Calculated properties

With r²SCAN, we obtain for a (100) slab of CaGa$_{4}$ (space group I4/mmm, tetragonal) (8.6 Å slab) a surface energy of 0.74 J/m2.
Calculations on N substituting for C (next to 5 Ti and 1 V) in Ti2VC3 (space group I4/mmm) (6.67% N) with rVV10 yield a density of states within about 0.4 eV of the Fermi level of 0.392 states/eV per atom.
With WC, we obtain for Na4HF3 (space group Pm-3m) a calculated widest gap near the Fermi level of 5.271 eV and a calculated gap between filled and empty levels of 5.271 eV.
Calculations on Ga$_{7}$Te$_{10}$ (space group R32, rhombohedral) with HSE yield a calculated widest gap near the Fermi level of 1.648 eV and a calculated gap between filled and empty levels of 1.648 eV.
Calculations on neutral interstitial Ga in GaAl$_{6}$BN$_{8}$ (space group F$\bar{4}$3m, cubic) (32 atoms per supercell, pure elements as reference) with rSCAN (remark: doubtful: it includes the strain energy of another functional's geometry) yield a formation energy of 5.08 eV.
With WC, we obtain for Zr2N2Te (space group P-3m1) a density of states within about 0.4 eV of the Fermi level of 0.132 states/eV per atom.
Calculations on KHfO$_{3}$ (space group C2/m, monoclinic) with r²SCAN yield a bulk modulus of 113 GPa.
With PET-OMAD-S (machine-learned potential), we obtain for Ti$_{2}$V$_{2}$Ir (space group I4/mmm, tetragonal) a volume of 14.1 Å³/atom.
With GGA-PBEsol, we obtain for a neutral Hf-site vacancy (site 1 of 2) in CaHf$_{4}$S$_{8}$ (space group R$\bar{3}$m, rhombohedral) (cell size N$_{atoms}$ = 26) (remark: doubtful) a density of states within about 0.4 eV of the Fermi level of 0.337 states/eV per atom.
Calculations on a 2D form of In$_{2}$Sb$_{4}$Se$_{4}$Te$_{5}$ (space group Cm, monoclinic) (2L) with MGGAC (remark: doubtful) yield an electron affinity of 4.87 eV.
Calculations on Sc$_{3}$GaAlN$_{5}$ (space group Imm2, orthorhombic) with GGA-PBEsol yield a hole mass (harmonic mean over directions) of 0.427 m_e, a shear modulus (Hill average) of 142.9 GPa, a Young's modulus (Hill average) of 351.4 GPa, a Poisson's ratio (Hill average) of 0.230 and a longitudinal speed of sound in a polycrystal of 9.169 km/s.
With HSE12s, we obtain for the (110) surface of Mg3BN3 (space group P4/mmm) (10.9 Å film) a calculated band gap of 1.51 eV.
Calculations on a 2D form of WMo$_{2}$S$_{4}$Te$_{2}$ (space group Cm, monoclinic) (number of layers: 1) with HSE06+D3 yield a mean distance to the nearest neighbour of 2.450 Å, a height between the outermost atoms of 3.933 Å, a lattice constant a of 3.251 Å and a lattice constant b of 16.74 Å.
Calculations on Pt$_{2}$PdTe$_{6}$ (space group P$\bar{3}$1m, trigonal) with HSE06+D3(BJ) yield a volume of 23.0 Å³/atom.
Calculations on Ag$_{2}$SnS$_{2}$Se (space group Cmc2$_{1}$, orthorhombic) with DFT-LDA (remark: doubtful: it includes the strain energy of another functional's geometry) yield a formation energy of -0.21 eV/atom.
Calculations on a 2D form of chromium disulfide (space group R3m, rhombohedral) (3L) with HSE06+D3 yield a calculated band gap of 1.37 eV.
With r²SCAN, we obtain for the (10-10) surface of Sc6IrSb2 (space group P-62m) (19.8 Å film) a mean distance to the nearest neighbour of 2.827 Å, a distance between the film's outermost nuclei of 17.98 Å and a shortest distance between two atoms of 2.613 Å.
Calculations on La4AgAu3 (space group Pm) with r²SCAN yield a volume of 27.8 Å³/atom.
With r²SCAN, we obtain for the (001) surface of orthorhombic YFeO3 (space group Pnma) (10.3 Å film) a largest spin moment on one atom of 4.054 μB.
Calculations on a neutral Al-site vacancy (site 1 of 6) in Al$_{3}$NAsSb (space group Cm, monoclinic) (36 atoms per supercell, pure elements as reference) with r²SCAN (remark: doubtful: it includes the strain energy of another functional's geometry) yield a formation energy of 1.36 eV.
Calculations on a Nb dopant on a Te site in Sc$_{2}$MnTeO$_{8}$ (space group Cmmm, orthorhombic) (sublattice concentration 1/4) with r²SCAN yield a lattice constant a of 6.510 Å, a lattice constant b of 6.777 Å, a lattice constant c of 6.110 Å, a mean distance from the doped site to its 6 nearest neighbours of 1.993 Å and a change in volume per atom of 0.044 %.
Calculations on a 2D form of Sb$_{2}$SeTe$_{2}$ (space group P2/m, monoclinic) (number of layers: 1) with SG4 yield an electron affinity of 4.48 eV.
With HSE, we obtain for a neutral Sb-on-Cl antisite (site 1 of 2) in K2NaSbCl6 (space group R3) (30-atom cell, from the pure elements) a formation energy of 3.24 eV.
Calculations on a neutral In-site vacancy (site 1 of 7) in In$_{7}$P$_{2}$As$_{2}$Sb$_{3}$ (space group P1, triclinic) (28 atoms per supercell, pure elements as reference) with GGA-PBEsol yield a formation energy of 2.83 eV.
Calculations on CdHg2S3 (space group Cc) with B1WC yield a calculated band gap of 0.89 eV.
With GGA-PBEsol, we obtain for ZrPtPd2 (space group P4/mmm) a density of states within about 0.4 eV of the Fermi level of 0.476 states/eV per atom.
With r2SCAN+D3(BJ)-ATM, we obtain for neutral Li in an interstitial position in SrMoF$_{6}$ (space group P312, trigonal) (24 atoms per supercell, pure elements as reference) a formation energy of -3.10 eV.
Calculations on a (11$\bar{2}$0) slab of Cs$_{2}$PdTeO$_{6}$ (space group P$\bar{3}$m1, trigonal) (9.6 Å slab) with r²SCAN yield an ionization energy of 6.23 eV.
Calculations on the (100) surface of SrAgTeF (space group P4/nmm) (4.3 Å film) with r²SCAN yield a calculated smallest direct gap of 1.209 eV.
With GGA-PBEsol, we obtain for neutral antisite Si on the C sublattice in Nb$_{4}$AuSiC$_{2}$ (space group P$\bar{6}$m2, hexagonal) (32 atoms per supercell, pure elements as reference) a formation energy of 3.17 eV.
Calculations on neutral H in an interstitial position in Rh$_{3}$Zn (space group P6$_{3}$/mmc, hexagonal) (cell size N$_{atoms}$ = 24) with HSE yield a density of states within about 0.4 eV of the Fermi level of 0.564 states/eV per atom.
Calculations on a sheet of Zr3S2Se4 (space group C2/m) (2 layers) with rVV10 (remark: doubtful) yield a mean electron effective mass of 0.43 m_e.